## ordered Cs0.5K0.5CdAs (No. 99)
WC results
calculated smallest direct gap: 0.323 eV

## Fe6Pt4NiPd (No. 139)
PET-OMat-S (machine-learned potential) results
volume: 13.5 Å³ per atom

## PtSn4 (No. 68)
HSE06 results
density of states within about 0.4 eV of the Fermi level: 0.261 states/eV per atom

## NaCuO (No. 139)
PBEsol results
remark: without LO-TO splitting
highest zone-center phonon frequency: 605 cm⁻¹

## Ba2V2Se2OF2 (No. 139)
BEEF-vdW results
remark: not the ground state
volume: 19.7 Å³ per atom

## Mg3Nb2O8 (No. 12), uniaxial [001] strain of -4.5%
PBEsol results
remark: without LO-TO splitting
highest zone-center phonon frequency: 848 cm⁻¹

## V2Ru (P4/mmm)
r2SCAN results
density: 8.504 g/cm³
mean distance to the nearest neighbour: 2.563 Å
lattice constant a: 2.968 Å
lattice constant c: 8.999 Å
mean distance from the V site to its 8 nearest neighbours: 2.571 Å

## La2YCu3O6 (No. 12)
r2SCAN results
remark: doubtful
mean electron effective mass: 0.74 electron masses

## La2IrCuC (No. 123)
vdW-DF results
remark: doubtful: it includes the strain energy of another functional's geometry
formation energy: -0.45 eV per atom

## ordered Ba0.5Sr0.5Zn2 (No. 71)
r2SCAN results
formation energy: -0.22 eV per atom

## AlB3Sb3As (No. 6)
r2SCAN results
mean distance from the Sb site to its first shell of neighbours: 2.338 Å

## Ba2AgSb (No. 160)
r2SCAN results
hole mass (harmonic mean over directions): 0.921 m_e